Simulation summary

Crystal  Symmetry  Case  Functional  Remark  Result
rhombohedral perovskite lanthanum aluminium oxide  -  Fe_Al, total magnetization (μB): 3 for q = +2, 2 for q = +1  HISS  the spin is unsure; such values missed their lab check  vertical transition energy for radiative electron capture, initial charge state +2 4.44 eV; vertical excitation energy from the defect level to the CBM, initial charge state +1 6.03 eV; vertical emission energy for radiative capture of a hole by the defect in charge state +1 0.13 eV; vertical excitation energy from the VBM to the defect level, initial charge state +2 1.72 eV
ligand-exchange pathway from TiH₂Br₂ + AlH₃ to TiH₃Br + AlH₂Br in the gas phase  -  -  ωB97X-D3(BJ)  -  298 K reaction entropy at 1 bar 10.2 J/(mol K); ΔZPE_rxn 0.2 kJ mol⁻¹
amorphous 2:1:2 indium-gallium-zinc oxide  -  O atom (bonded to 2 In and 1 Zn; 2.96 Å from the defect) at an O vacancy (charge 0; the missing O was bonded to 2 In, 1 Ga and 1 Zn; nearest metals Zn at 1.5 Å, Ga at 1.6 Å, In at 2.7 Å, In at 2.7 Å and Zn at 3.2 Å)  LAK on r2SCAN geometries  such values missed their lab check; a learned potential made the glass  ¹⁷O QCC (C_Q) 5.56 MHz
monoclinic hafnium(IV) oxide  -  Nb_Hf-Ca_Hf, defect charge -2, electron spin 1/2, point symmetry ~C1  DFT-HSE06  -  integrated spin density summed over all Ca sites 0.00 electrons; integrated spin density summed over all Hf sites 0.04 electrons; integrated spin density summed over all Nb sites 0.76 electrons; integrated spin density summed over all O sites 0.20 electrons
nickel  #225  bound vacancy–iodine pair, ferromagnetic, I with 12 Ni neighbors, vacancy formation included, I referenced to gas-phase I2  PBEsol on rescaled RPBE geometries  not checked against measurements  energy of solution ΔE_sol (ZPE not included) 1.93 eV; energy of solution E_sol corrected for zero-point vibrations using RPBE frequencies 1.94 eV
TaN  P-6m2  Sn migration by the vacancy mechanism, on N's site, paired with a vacancy of N, rich limits set by the pure elements or spontaneous vacancies, ignoring other compounds  optB86b-vdW on r2SCAN geometries  the same calculation in r2SCAN missed its lab check; may not be converged with the cell's size; a structure wasn't relaxed in its final electronic state; diffusion in real samples may be far faster  diffusion activation energy at the equilibrium vacancy concentration under Ta-rich conditions 6.07 eV; diffusion activation energy at the equilibrium vacancy concentration under N-rich conditions 8.74 eV
one adsorbed Ti atom on an Ru(101̄0) substrate  -  -  transition-state theory on r2SCAN+rVV10 with PBEsol's prefactor  this method missed its lab check on barriers; the slab's magnetism may be an artefact  rate constant k_hop(25 °C) per path, easiest direction 3.4e+10 s⁻¹; rate constant k_hop(100 °C) per path, easiest direction 8.8e+10 s⁻¹
(0001)-oriented β-Si₃N₄ with 6.0 NH₂ and 6.0 NH surface species per nm²  -  band of the symmetric N-H stretch of weakly hydrogen-bonded NH2 bonded to Hf and Si (one mode per cell) at the reacting site after the step N-Hf(NH2)(NEtMe)2* + NH3 → N-Hf(NH2)2(NEtMe)* + HNEtMe (earlier: Hf(NEtMe)4 binds at N-H and loses NEtMe as HNEtMe, then NH3 replaces the grafted group's NEtMe with NH2, releasing HNEtMe), cell area 1.5 nm²  rev-vdW-DF2  the product may have lower forms  mean bond length ⟨r⟩ of the stretching bonds 1.027 Å
a-In₂O₃  -  O atom (bonded to 4 In; 3.11 Å from the defect) at an O vacancy holding two H (charge 0; as two H on metals; the missing O was bonded to 3 In; nearest metals In at 2.2 Å, In at 2.3 Å, In at 2.4 Å, In at 3.2 Å and In at 3.2 Å)  DFT-r2SCAN  not checked against measurements; a learned potential made the glass; with the core hole its sign may differ  ΔE_B(O 1s, initial state) with respect to the pristine-film O average 0.07 eV; initial-state ΔBE(O 1s) vs. the same atom without the defect -0.10 eV
amorphous Si2N2O with 1.7 NH2, 3.4 OH and 3.4 NH per nm²  -  reaction NH2* + N2H4 → NHNH2* + NH3 (surface group's replacement), 1.18 nm² supercell  transition-state theory on r2SCAN+rVV10  not checked against measurements; its edge-sharing tetrahedra may be unusually reactive; one patch of a glass that a learned potential made  lg(r/s⁻¹) per vacant site for reaction from the gas phase at 200 °C and 1 Torr -4.6; lg(r/s⁻¹) per vacant site for reaction from the gas phase at 300 °C and 1 Torr -3.7; lg(r/s⁻¹) per vacant site for reaction from the gas phase at 400 °C and 1 Torr -3.1; log10 k for the surface reaction of the adsorbed reactant (k in s⁻¹, 100 °C) -5.9; log10 k for the surface reaction of the adsorbed reactant (k in s⁻¹, 200 °C) -2.1; log10 k for the surface reaction of the adsorbed reactant (k in s⁻¹, 300 °C) 0.4
TiCpCl3 adsorbed on Al-terminated γ-TiAl(110) precovered with 5.8 C2H5 per nm²  -  surface cell area 1.37 nm²  r2SCAN+rVV10//rev-vdW-DF2  the same calculation in rev-vdW-DF2 missed its lab check on clean surfaces; the surface itself rearranges; may include a further rebuilding of the surface; the slab's lower magnetic state isn't used  adsorption energy ΔE_ads (exothermic negative) -0.61 eV
the aqueous cleavage of the In-N bond of In(NH2)2(NH3)-NHIn(NH2)2(NH3) (a cluster model of InN) by acid hydrolysis with H3O⁺  -  3 further explicit waters, etchant at 1 mol/L, hydrolysis  ωB97M-V/C-PCM//B3LYP-D4  this method missed its lab check; the metal has fewer neighbors than in many solids, so may react far more easily than its film; the metal may hold too few waters; ωB97M-V's barriers on metals are below measured ones; forms with a further bridge, which can be much lower, were left out  Δ‡G at 25 °C (greatest increase from the reactants or any preceding local minimum) 76.1 kJ mol⁻¹; log10 of the per-bond transition state theory rate in s⁻¹ at 25 °C in 1 M etchant -0.5
HfO₂-on-SiO₂ double layer on Si(110)  -  Si dangling bond (backed by three Si, a centre of the Pb family) near the interface, 0.8 Å into the Si from interface 4, the lower (110) face of Si against SiO2, total charge 0, reaction: Si• + H2 → Si-H + H  LC-ωPBE  one path at one site in one model; the released atom ends up bonded, not free; the same calculation in HSE06 missed its lab check  forward activation energy 0.93 eV; back-reaction barrier, E_b,rev 1.03 eV; energy change of the reaction (products minus reactants) -0.10 eV
the aqueous cleavage of the Si-O bond of Si(CH3)(OH)2-OSiH3 (a cluster model of a low-k organosilicate) by HF2⁻  -  no further explicit waters, etchant at 1 mol/L, associative path  DLPNO-CCSD(T)/CBS//B3LYP-D4 plus ωB97M-V/SMD solvation  this method missed its lab check; the change with temperature is unreliable; with so few waters the barrier may be far off  log10 of the per-bond transition state theory rate in s⁻¹ at 80 °C in 1 M etchant 6.2
fluorite calcium difluoride  -  Hᵢ-v_F, charge 0, Td symmetry, local vibrational mode: the only one, 3-fold degenerate  DFT-r2SCAN  the H fills the vacancy  harmonic frequency shift on replacing the defect's hydrogen with deuterium -272.6 cm⁻¹; harmonic frequency ratio r = ω(H)/ω(D) for deuterium substitution of the defect's hydrogen 1.399
F adsorbed on clean Si(111)-2×2 (adatom and rest-atom structure), 19.5 atoms/nm²  -  removal of one surface atom as SiF3(g), 1.53 nm² surface cell  r2SCAN+rVV10  not checked against measurements; a rebuilt layer, which a real surface needn't reach; an upper bound  energy required for removal at the least strongly held site found, any ligands being taken from the surface 3.16 eV
bare TiN(100)  -  reaction AlCl3 → AlCl2* + Cl* (dissociative adsorption), 1.16 nm² cell  RPBE//r2SCAN+rVV10  not checked against measurements; its electronic state is in doubt  adsorption energy before reaction (negative if bound) -1.41 eV
Hf₂Si₂O₅N₂ (amorphous)  -  reaction Hf-O + H2 → Hf-H + H-O of one molecule with one Hf-O bond, for one 2.21 Å Hf–O bond chosen for its low-energy transition state, attacked Hf coordinated by 6 O, leaving O by 3 Hf, Hf–O–Hf angles 99° and 137° to that bond  r2SCAN+rVV10  not checked against measurements; a learned potential made the glass; the search is unsure in glasses with a metal  energy of the unreacted molecule adjacent to the bond vs. the isolated molecule and guest-free glass -0.23 eV
one Ga atom on a free-standing 1H-MoTe₂ sheet with an isolated Mo vacancy  -  -  HSE06+rVV10 on r2SCAN+rVV10 geometries  the same calculation in r2SCAN+rVV10 missed its lab check; the highest hop lies on one face, not in the crossing  transition-state energy for penetration relative to the free atom -2.05 eV; energy difference between the penetration transition state and an adatom on the pristine sheet, positive if the transition state is higher -0.41 eV
amorphous 1:4:1 indium-gallium-zinc oxide  -  O atom (neighbours Ga at 1.86 Å (which has 4 O), Zn at 1.90 Å (4 O), Ga at 1.98 Å (4 O); 2.57 Å from the defect) at an O vacancy (charge +1; the missing O was bonded to 2 Ga and 1 Zn; nearest metals Ga at 1.7 Å, Ga at 2.5 Å, Zn at 2.6 Å, Ga at 2.9 Å and Ga at 3.5 Å)  HSE06 on r2SCAN geometries  a learned potential made the glass; it may ionize in a larger cell; this form is never the stable one in HSE06  s contribution to the local spin moment in the PAW sphere 0.014 electrons; spin-up minus spin-down p occupancy of the atom's PAW sphere 0.034 electrons
wurtzite zinc monoxide  #186  v_Zn-Ga_Zn, minimum-energy configuration at every charge state  DD-r2SCAN  not checked against measurements  defect relaxation volume for q = 0 1.3 Å³; biaxial strain coefficient of the formation energy, (001) plane, tensile strain positive, charge state q = 0 -5 meV/%; minimum ∂E_form/∂ε over orientations, uniaxial tension along [100] with lateral relaxation, charge state 0 -6 meV/%; rate of change of the formation energy with uniaxial-stress tensile strain along [100], q = 0, highest value over orientations 2 meV/%
gas-phase abstraction Rh(MeCp)(chd) + CH3 → Rh(cyclo[C(CH2)CHCHCHCH])(chd) + CH4  -  chd: 1,3-cyclohexadiene  transition-state theory with Eckart tunneling on ωB97M-V//ωB97X-D3(BJ)  not checked against measurements  decadic logarithm of the reaction rate constant in cm³ per molecule per second at 100 °C in the high-pressure limit -19.0; decadic logarithm of the reaction rate constant in cm³ per molecule per second at 200 °C in the high-pressure limit -18.0; decadic logarithm of the reaction rate constant in cm³ per molecule per second at 300 °C in the high-pressure limit -17.2; decadic logarithm of the reaction rate constant in cm³ per molecule per second at 400 °C in the high-pressure limit -16.6
Ni at the coincidence interface of Rh(111) with N-terminated wurtzite AlN(000-1)  -  one solute atom per 0.75 nm², matched at 4:3 surface cells, rotated by 30°, AlN strained by -0.1% and -0.1%  RPBE  not checked against measurements; an idealized interface, with no sites tried inside the AlN  min E_seg vs. substitutional solute in bulk Rh (E_seg < 0: segregation favored) -0.33 eV
Al(N(CH3)2)3 adsorbed on Al/Sc-terminated Al3Sc(111) precovered with 3.4 N(CH3)2 per nm²  -  surface cell area 2.03 nm²  rev-vdW-DF2  -  net charge of the adsorbed species by Bader analysis 0.00 e; adsorption-induced work function change 0.00 eV; largest harmonic frequency of the adsorbed species 3009 cm⁻¹